Simulation summary

r²SCAN+rVV10 predicts that Fr2AgAmBr6 (Fm-3m, No. 225) has a me* of 3.30 m_0.
DFT-r2SCAN gives Eu2DyNbO6 (I4/m) a minimum Nb–O interatomic distance of 2.00 Å, a minimum Dy–O interatomic distance of 2.21 Å and a minimum Eu–O interatomic distance of 2.57 Å.
r²SCAN+rVV10 gives Sb4O2S3 (P-1, No. 2) a DOS effective mass m*_DOS (holes) of 1.1 m_0, a 300 K effective density of valence-band states NV of 2.9e+19 per cm³ and an energy offset between the first and second valence bands of 0.89 eV.
r²SCAN shifted to the HSE06 gap predicts that Ca11Fe2N10 (Cm) has a long-wavelength index of refraction of 2.34, an ε_inf of 5.45, a 589 nm refractive index of 2.69, a birefringence in the long-wavelength limit of 0.203, a refractive-index anisotropy at 589 nm of 0.354 and a direct absorption onset at α = 1 μm⁻¹ of 2.09 eV.
r²SCAN with spin–orbit coupling gives KGaO2 (Pbca) a spin-splitting energy ΔE (VB) of 0.00 meV, a valence-band spin-splitting strength αv of 0.00 eV Å, a SOC-induced conduction-band spin splitting of 0.00 meV and a spin-splitting coefficient α for conduction electrons of 0.00 eV Å.
r²SCAN+rVV10 gives C8H14N4S (P-1, No. 2) a Bader volume averaged over C sites of 8.5 Å3, a Bader volume averaged over H sites of 6.3 Å3, a Bader volume averaged over N sites of 12.9 Å3 and a Bader volume averaged over S sites of 30.5 Å3.
DFT-r2SCAN predicts that SrMgAu2Ga (I-4m2, No. 119) has a width of the hyperbolic region of 0.00 eV and an absorptive part ε2 of the interband dielectric function averaged from 800 to 2500 nm of 39.
r²SCAN with spin–orbit coupling gives Mo3FePtN (P213, No. 198) a local orbital moment on Mo for spin quantisation along the a axis of -0.002 Bohr magnetons, a local orbital moment on Fe for spin quantisation along the a axis of 0.057 Bohr magnetons and a local orbital moment on Pt for spin quantisation along the a axis of 0.015 Bohr magnetons.
r²SCAN+rVV10 predicts that Sr4BiNTe (Cmcm, No. 63) has a per-atom electron population of the occupied Bi(6s) states of 1.8, an occupied Bi 6s band centre relative to the VBM of -9.93 eV, a per-atom electron population of the occupied Bi(6p) states of 4.9, an occupied Bi 6p band centre relative to the VBM of -1.35 eV, a per-atom electron population of the occupied N(2p) states of 4.9 and an occupied N 2p band centre relative to the VBM of -1.26 eV.
r²SCAN+U+rVV10 predicts that K3Tl3VBr8 (R-3m, No. 166) has a calculated minimum direct band gap of 2.76 eV and a calculated band gap in the presence of spin-orbit coupling of 2.60 eV.
r²SCAN+rVV10 gives InZr4Te8 (R-3m, No. 166) a ħω_p (intraband, unscreened) of 2.01 eV, a smallest principal Drude plasma energy ħω_p of 0.84 eV, a lowest plasmon frequency of 16.20 eV, a solar absorptance of an opaque sample of 61 %, a fraction of daylight transmitted by a 10-nm-thick film of 52 % and a width of the hyperbolic region of 0.00 eV.
r²SCAN+rVV10 gives C9H23N3Si (P-1, No. 2) a m*_DOS (electrons) of 1.1 m_0, a Nc at 300 K of 3.1e+19 per cm³, an energy separation to the next conduction band of 0.66 eV, a hole effective mass of 6.5 m_0, a DOS effective mass m*_DOS (holes) of 6.5 m_0 and a 300 K effective density of valence-band states NV of 4.2e+20 per cm³.
DFT-r2SCAN gives ordered CoPdAs0.5P0.5 (P4mm, No. 99) (remark: metallic, and in good metals electrons carry most of the heat) a κel at 300 K from the Wiedemann–Franz relation of 27 W/m-K, a bulk modulus divided by modulus of rigidity of 2.85, a longitudinal speed of sound of 5.36 km s⁻¹, a shear wave velocity of 2.62 km s⁻¹, an average sound velocity of 2.95 km s⁻¹, a ΘD of 372 K and a κL,min of 1.1 W/m-K.
DFT-r2SCAN gives Sr2Ag7Al3 (P2/m, No. 10) a second-order elastic constant C11 of 104 GPa, a second-order elastic constant C12 of 50.9 GPa, a second-order elastic constant C13 of 44.1 GPa, a second-order elastic constant C22 of 139 GPa, a second-order elastic constant C23 of 50.7 GPa and a second-order elastic constant C33 of 115 GPa.
r²SCAN+rVV10 gives La6SbSe3S2 (C2/m, No. 12) an atomic volume of 28 Å³ per atom.
r²SCAN+U predicts that LiMnInF6 (P42nm) has a TCW of -0.26 K.